Simulation summary

At the the mean of r2SCAN and BEEF-vdW level, O on W(110) exposed to 2 L O₂ at 450 K shows a chemisorption energy of the last oxygen atoms added of -4.15 eV and an average adsorption energy per O atom of -4.11 eV.

According to the mean of r2SCAN and BEEF-vdW, O on Ti(0001) exposed to 10 L O₂ at 450 K has a chemisorption energy of the last oxygen atoms added of -5.80 eV and an average adsorption energy per O atom of -5.93 eV.

At the PET-MAD (a learned potential) level, O on Ir(111) exposed to 1 L O₂ at 400 K shows a chemisorption energy of the last oxygen atoms added of -2.59 eV and an average adsorption energy per O atom of -2.76 eV.

According to PET-MAD (a learned potential), O adsorbed on monolayer Pt on Ir(111) after exposure to 3 L of O₂ at 350 K has a chemisorption energy of the last oxygen atoms added of -1.02 eV and an average adsorption energy per O atom of -1.39 eV.

At the PET-MAD (a learned potential) level, O on Os(0001) exposed to 100 L O₂ at 300 K shows a chemisorption energy of the last oxygen atoms added of -2.24 eV and an average adsorption energy per O atom of -2.95 eV.

According to the mean of r2SCAN and BEEF-vdW, O on Mo(110) exposed to 20 L O₂ at 450 K has a chemisorption energy of the last oxygen atoms added of -3.62 eV and an average adsorption energy per O atom of -4.00 eV.

At the the mean of r2SCAN and BEEF-vdW level, oxygen on Co(0001), after 3 L of O2 at 300 K (remark: a bulk oxide is more stable) shows a chemisorption energy of the last oxygen atoms added of -2.20 eV and an average adsorption energy per O atom of -2.50 eV.

At the r2SCAN (VASP) level, O on Ru(0001) exposed to 3 L O₂ at 350 K shows a chemisorption energy of the last oxygen atoms added of -3.03 eV and an average adsorption energy per O atom of -3.01 eV.

According to PET-MAD (a learned potential), O on Au(111) exposed to 30 L O₂ at 400 K has a chemisorption energy of the last oxygen atoms added of -0.804 eV and an average adsorption energy per O atom of -0.861 eV.

At the the mean of r2SCAN and BEEF-vdW level, O on Al(111) exposed to 300 L O₂ at 600 K (remark: a bulk oxide is more stable) shows a chemisorption energy of the last oxygen atoms added of -4.86 eV and an average adsorption energy per O atom of -4.87 eV.